Simulation summary

We ran DFT (r2SCAN) on Pt on Cu's site at the top of the slip by 1/6[11-2] on (111) in Cu in Fm-3m (remark: not checked against measurements) and found that its ΔE_seg (site adjacent to the fault plane, nearest position, negative = segregation favored) is -0.027 eV and its change in fault energy per 1% of sites, estimated for a dilute random solid solution is -0.8 mJ/m².
We ran PBEsol on r2SCAN geometries on Cr dopant at an Ti lattice site, cation-plane coherent TB on (111), in TiN in #225 (remark: not checked against measurements; this method finds another magnetic state) and found that its ΔE_seg (site adjacent to the fault plane, nearest position, negative = segregation favored) is 0.124 eV and its ΔE_seg (most favorable site near the fault, negative = segregation favored) is -0.012 eV.
When Sc_Al at the (110) APB in AlAs in #216 (after shear displacement parallel to the boundary plane, starting from the ideal structure, defect charge q = 0) is calculated with PBEsol on r2SCAN geometries (remark: not checked against measurements; the reference site may not be converged), the ΔE_seg (site adjacent to the fault plane, nearest position, negative = segregation favored) is 0.682 eV and the ΔE_seg (most favorable site near the fault, negative = segregation favored) is -0.125 eV.
When one Mg atom replacing one Si atom 1.5 Å under the Si-terminated (011) face of IrSi (b < a < c setting) is calculated with r2SCAN+rVV10 on rescaled rev-vdW-DF2 geometries (remark: the same calculation in rev-vdW-DF2 missed its lab check on pure metals; reference state: a whole plane shifted sideways, so it may depend on the slab's size), the segregation energy ΔE_seg referenced to a like site 4.5 Å beneath the surface (negative values favour this site) is 0.07 eV.
When vanadium replacing platinum at the intrinsic stacking fault on the (111) plane in Pt in #225 is calculated with PBEsol on r2SCAN geometries (remark: not checked against measurements; this method finds another magnetic state), the ΔE_seg (site adjacent to the fault plane, nearest position, negative = segregation favored) is -0.005 eV and the ΔE_seg (most favorable site near the fault, negative = segregation favored) is -0.030 eV.
When He interstitial at the (111) coherent twin boundary in Si in #227 (in the q = 0 charge state) is calculated with HSE06 on r2SCAN geometries (VASP) (remark: not checked against measurements), the defect–fault interaction energy at the energetically preferred fault site, negative if attractive is -0.329 eV.
When zirconium on the silver sublattice at the γus configuration for (111) slip by 1/6[11-2] in Ag in #225 is calculated with DFT (r2SCAN) (remark: not checked against measurements), the ΔE_seg (site adjacent to the fault plane, nearest position, negative = segregation favored) is 0.003 eV, the ΔE_seg (most favorable site near the fault, negative = segregation favored) is 0.002 eV and the change in fault energy per 1% of sites, estimated for a dilute random solid solution is 1.1 mJ/m².
We ran DFT (r2SCAN) on the Si monovacancy at the (110) SF in MoSi2 in #139 (one half-crystal displaced by 1/4[1-11] relative to the other) (remark: not checked against measurements) and found that its ΔE_seg (site adjacent to the fault plane, nearest position, negative = segregation favored) is -0.670 eV.
When P substituting for N at the (111) coherent twin boundary in BN in #216 (rotation twin, q = 0) is calculated with DFT (r2SCAN) (remark: not checked against measurements), the ΔE_seg (site adjacent to the fault plane, nearest position, negative = segregation favored) is -0.103 eV and the change in fault energy per 1% of sites, estimated for a dilute random solid solution is -0.4 mJ/m².
We ran PBEsol on r2SCAN geometries on Rh on Ti's site at the top of the slip by 1/3[-12-10] on (10-10) in Ti in P63/mmc (remark: not checked against measurements) and found that its ΔE_seg (site adjacent to the fault plane, nearest position, negative = segregation favored) is -0.237 eV and its ΔE_seg (most favorable site near the fault, negative = segregation favored) is -0.410 eV.
When calcium replacing gallium at the intrinsic stacking fault on the (111) plane in GaN in #216 (in the q = -1 charge state) is calculated with PBEsol on r2SCAN geometries (remark: not checked against measurements), the dopant segregation energy at the site closest to the fault plane, taken from the side of the polar fault with the lower dopant energy, negative values meaning segregation is favored is -0.053 eV.
When Mg_Al at the (11-20) prismatic stacking fault in AlN in #186 (displacement vector 1/2[1-101], charge state -1) is calculated with DFT (r2SCAN) (remark: not checked against measurements), the ΔE_seg (site adjacent to the fault plane, nearest position, negative = segregation favored) is -0.252 eV.